DFT results

With DD-PBE0 on HSE06 geometries, we obtain for a complex of an aluminum vacancy and hydrogen in an interstitial position in alpha-Al2O3 (-1 charge state, S = 1/2, symmetry close to C1) a net spin on all the Al atoms of -0.01 electrons, a net spin on all the H atoms of 0.01 electrons and a net spin on all the O atoms of 1.01 electrons.

With ωB97M-V//ωB97X-D3(BJ), we obtain for gaseous W(CF3)Cl5 (name: pentachloro(trifluoromethyl)tungsten) (remark: not checked against measurements; far from the other functionals) an adiabatic electron affinity of 4.48 eV and an anion vertical detachment energy of 4.77 eV.

With rev-vdW-DF2 on r2SCAN+rVV10 geometries, we obtain for Sn single atom on suspended monolayer h-BN with a single V_N defect (remark: not checked against measurements) a barrier to pass through the sheet from where it lands (from above) of 5.27 eV and a barrier to pass through the sheet from where it lands (from below) of 5.27 eV.

Calculations on an oxygen dopant on a phosphorus site in InP (charge 0, spin 1/2, about Td symmetry, nucleus: In with 1 O at 2.31 Å and 3 P at 2.58 to 2.59 Å, 2.31 Å from the atom with the most spin, mean of 4 alike) with r2SCAN on HSE06 geometries (remark: the isotropic part lacks core polarization; in a test radical the isotropic part was over 25% off the all-electron value) yield an isotropic ¹¹⁵In hyperfine coupling a of 868 MHz and an axial ¹¹⁵In hyperfine coupling b (A∥ = a + 2b) of 24.3 MHz.

With ωB97M-V//PBE0-D3(BJ), we obtain for the gas-phase reaction Rh(tfac)3 + H2 → RhH(tfac)2 + Htfac (tfac: trifluoroacetylacetonato) (remark: not checked against measurements; oxidative addition wasn't searched) an activation enthalpy at 298 K (one step, from separated reactants) of 148.1 kJ/mol, a Gibbs energy of activation at 298 K and 1 bar (one step, from separated reactants) of 181 kJ/mol, a Gibbs energy of activation at 500 K and 1 bar (one step, from separated reactants) of 203 kJ/mol and a Gibbs energy of activation at 700 K and 1 bar (one step, from separated reactants) of 225 kJ/mol.

With rev-vdW-DF2, we obtain for the decomposition of adsorbed SiI3OC(CH3)(CHC(CH3)(O)) to adsorbed acetylacetonate and adsorbed SiI3 on the silicon-terminated (011) surface of IrSi (indexed with b < a < c) (acac: acetylacetonate) (remark: this method missed its lab check; only an estimate, as no saddle converged; further bonds break past the saddle) an energy of the transition state relative to the gas-phase reactant of -1.74 eV.

Calculations on a Zn atom (bonded to 4 O; 3.81 Å from the defect) at an O vacancy holding one H (charge -1; as H on metal; the missing O was bonded to 2 Ga and 1 Zn; nearest metals Zn at 1.7 Å, Ga at 1.8 Å, Ga at 2.6 Å, Zn at 2.9 Å and In at 3.2 Å) in amorphous In-Ga-Zn-O (In:Ga:Zn = 2:1:2) with r2SCAN meta-GGA (remark: not checked against measurements; a learned potential made the glass; it may ionize in a larger cell; metals trap two of the electrons, and in HSE06 such forms are almost never as stable as charge +1; includes a lasting rearrangement of the glass; without the cell's charged background, about 0.2 eV higher per unit of positive charge; with the core hole its sign may differ) yield an initial-state Zn 1s binding-energy shift (relative to its element's mean in the defect-free film) of 0.49 eV and an initial-state Zn 1s binding-energy shift (relative to the same atom without the defect) of 0.28 eV.

Calculations on boron in an interstitial position in β-Si3N4 (No. 176) with r2SCAN with HSE06 band edges (remark: a lower state may be missing) yield a highest stable charge of 3 e and a lowest stable charge of -3 e.